Simulation summary

Y2BiO2 (I4/mmm) by DFT (LDA) → D(E) averaged from about 0.2 eV below to about 0.2 eV above EF 0.119 states/eV per atom
BeNi2Si (P4/mmm) by DFT (LDA) → D(E) averaged from about 0.2 eV below to about 0.2 eV above EF 0.421 states/eV per atom, Fermi-surface average of vF 6.503 10⁵ m/s
CuIn5 (P4/mmm) by BEEF-vdW (remark: doubtful) → D(E) averaged from about 0.2 eV below to about 0.2 eV above EF 0.454 states/eV per atom
Co5Fe (Cmmm), at the lattice parameters of Cu5Fe by DFT-HSE06 (remark: doubtful: the cell isn't fully relaxed) → D(E) averaged from about 0.2 eV below to about 0.2 eV above EF 0.357 states/eV per atom, spin polarization ratio near the Fermi energy -35.58 %, maximum local spin moment 3.493 μB
SnPt2SSe5 (P3m1), +2% biaxial strain in the (0001) plane by r2SCAN+rVV10 → D(E) averaged from about 0.2 eV below to about 0.2 eV above EF 0.114 states/eV per atom
BeCu3O4 (P-43m) by N12 → D(E) averaged from about 0.2 eV below to about 0.2 eV above EF 0.692 states/eV per atom
TiVGe (I4/mmm) by DFT-r2SCAN → D(E) averaged from about 0.2 eV below to about 0.2 eV above EF 0.519 states/eV per atom
NpRh2Ge2 (I4/mmm) by DFT-r2SCAN → D(E) averaged from about 0.2 eV below to about 0.2 eV above EF 0.500 states/eV per atom, spin polarization ratio near the Fermi energy 17.77 %, maximum local spin moment 3.959 μB